DFT results

1. SiC, Sb migration by the vacancy mechanism, 3C, on Si's site, paired with a vacancy of Si, charge 0, unpaired electrons: 1: RPA+ on r²SCAN's orbitals (remark: The program warned of lost_moment; this method missed its lab check) migration energy for three-dimensional diffusion 5.12 eV
2. C, bromine interstitial migration, diamond-cubic, q = -1: RPA+ on HSE06's orbitals (remark: r2SCAN's barrier changed by +0.36 eV from the smaller supercell to the larger, so it may not be converged in the cell's size; r2SCAN's value in the smaller cell, where this and the later corrections are taken, differs from the larger cell's by 0.38 eV; HSE06's own value at that k-point differs by 0.67 eV from that with the cell's usual sampling, so the defect's levels disperse or its state differs; not checked against measurements) migration energy for three-dimensional diffusion 5.60 eV
3. AgGaTe2 (space group I-42d), Ag migration by the vacancy mechanism, charge: 1, path: the easiest: r²SCAN+rVV10 on a learned potential's paths Em 0.53 eV
4. SrTiO3 (space group I4/mcm, tetragonal), manganese interstitial migration, tetragonal, q = +2, unpaired electrons: 3: r²SCAN (remark: If the spin changes on the way, to 5 unpaired electrons, the barrier in r2SCAN in the smaller cell could be as low as 1.53 eV) migration barrier in all three dimensions 1.89 eV
5. WSe2, Na migration by the interstitial mechanism, bulk 2H, charge +1: r²SCAN (remark: r2SCAN's barrier changed by -0.11 eV from the smaller supercell to the larger, so it may not be converged in the cell's size; this method missed its lab check) E_mig (within the (0 0 1) plane) 1.20 eV
6. GaN (space group P63mc), In migration by the vacancy mechanism, wurtzite, on Ga's site, paired with a vacancy of Ga, charge -3: r²SCAN E_mig within the (0 0 1) plane 2.13 eV, max. ETS over solute jumps 1.34 eV, three-dimensional diffusion barrier (upper limit) 2.28 eV
7. TiO2 (space group I41/amd, tetragonal), calcium interstitial migration, anatase, q = +2: HSE migration barrier in all three dimensions 0.81 eV
8. half-Heusler HfPdSn, hafnium interstitial migration, path: the easiest: HSE06 on a learned potential's paths Em 2.43 eV